Computed values

According to r2SCAN meta-GGA, HfZr2Fe (Cmc21) has a mean distance from Hf to its 2 nearest neighbours of 2.549 Å.